First-principles data

We ran r²SCAN with HSE06 band edges on the Rb vacancy (VRb) in Cr2 Ga1 O8 Rb1 in C2/m (chemical potentials set by the host's decomposition products) and found that its defect formation energy E^f for a mid-gap Fermi level is 1.76 eV.

We ran DD-RSH-CAM on the Te vacancy (VTe) in O5 Te2 in P2<sub>1</sub> (remark: further charges may be stable) and found that its ε(-/2-) − E<sub>v</sub> is 3.24 eV and its E<sub>c</sub> − ε(-/2-) is 1.03 eV.

We ran r²SCAN with HSE06 band edges on Y-site Mg (MgY) in O6 W1 Y2 in P2<sub>1</sub>2<sub>1</sub>2<sub>1</sub> (site 4a: 0.02 0.1 0.47) and found that its zero-phonon transition energy for electron capture by the q = 0 defect is 3.66 eV, its relaxation energy E<sub>rel</sub> (electron capture, initial charge 0) is 1.32 eV, its avg. phonon energy (e⁻ capture at q = 0) is 49 meV, its lower limit of the Huang-Rhys parameter for electron capture at q = 0 is 27.0, its classical electron capture barrier for charge state 0 is 1.05 eV and its free-to-bound emission peak (radiative electron capture, initial q = 0) is 2.35 eV.

We ran r2SCAN on the (101) surface of Ba2TaO4 in I4/mmm (ending in O over Ba and, on the other side, ending in Ba over O) and found that its mean specific surface energy is 0.79 J m-2 and its mean direction-averaged surface stress (tensile positive) is 1.8 N/m.

We ran r²SCAN with HSE06 band edges on a S-on-Se antisite defect (SSe) in Ag2 B2 S3 Se1 in C2 (remark: further charges may be stable; Its formation energy is below zero at every Fermi level, so either the crystal takes up this defect in bulk, or a competing phase that would limit it isn't listed) and found that its ZPL energy for hole capture by the -2 charge state is 2.37 eV, its Franck–Condon shift for hole capture at charge -2 is 0.41 eV, its average phonon energy for hole capture in charge state -2 is 40 meV, its classical activation energy for non-radiative capture of a hole by the defect with charge -2 is 2.31 eV, its luminescence band maximum for radiative capture of a hole by the defect with charge -2 is 1.95 eV and its emission FWHM at room temperature for hole capture in charge state -2 is 0.38 eV.

When the (10-1) Ba1 Ca2 Se4 Sr1 surface in P2/m (terminated by Se over SrCa, from the bulk band edges) is calculated with HSE06, the ionisation energy is 5.2 eV.

We ran r2SCAN on the (101) As2 Cr2 Sr1 surface in I4/mmm (terminated by As over Cr) and found that its magnetization integrated within the sphere around each topmost Cr atom is 3.26 μB.

When W on Sb's site in Bi3SbO7 in P-1 (site 1a at 0 0 0) is calculated with r²SCAN with HSE06 band edges, the ZPL energy for hole capture by the 0 charge state is 2.55 eV, the Franck–Condon shift for hole capture at charge 0 is 0.77 eV, the average phonon energy for hole capture in charge state 0 is 65 meV, the S (Huang–Rhys, lower bound) for h⁺ capture at q = 0 is 11.8, the classical activation energy for non-radiative capture of a hole by the defect with charge 0 is 1.03 eV and the luminescence band maximum for radiative capture of a hole by the defect with charge 0 is 1.78 eV.

We ran r²SCAN+rVV10 with HSE06 band edges on an interstitial H atom (H<sub>i</sub>) in Ga1 S1 in P-6m2 and found that its ZPL energy for hole capture by the 0 charge state is 1.50 eV and its Franck–Condon shift for hole capture at charge 0 is 1.76 eV.

We ran r2SCAN on the (001) Al2 Sm1 Zn2 surface in I4/mmm (terminated by Zn over 2 Al) and found that its workfunction is 3.9 eV.

When In-site Zn (ZnIn) in In1 Mg2 N4 P1 in Pmn2<sub>1</sub> is calculated with HSE06 (remark: further charges may be stable), the ε(0/-) − E<sub>v</sub> is 0.53 eV and the E<sub>c</sub> − ε(0/-) is 2.68 eV.

When Sr on Sc's site in Sr2BiScO6 in P21/c is calculated with r²SCAN with HSE06 band edges (remark: further charges may be stable), the emission FWHM at room temperature for electron capture in charge state 0 is 0.70 eV.